dangling bond on a Ga atom bonded to three N, with Br added, near the interface of SiO2 on the polar orientations of GaN, 0.7 Å into the GaN from interface 1, the Ga face, (0001), of GaN against SiO2
functional: r²SCAN
remark: one site in one model; shallow levels aren't counted; a lower structure may be missing; the passivant also bonds to other atoms; the passivant doesn't stay bonded at the defect; the defect moves or rebonds away from this site
equilibrium trap charge state with the Fermi level at E_v of GaN: 2 e
lowest-energy charge state with the Fermi level at the GaN CBM: 0.00 e

N vacancy with 2 H atoms added near the interface between Si3N4 and the polar faces of GaN, 1.4 Å into the GaN from interface 1, the Ga face, (0001), of GaN against Si3N4
functional: HSE06
remark: one site in one model; shallow levels aren't counted; the passivant doesn't stay bonded at the defect; its depth differs with its charge
equilibrium trap charge state with the Fermi level at E_v of GaN: 3 e
lowest-energy charge state with the Fermi level at the GaN CBM: 1 e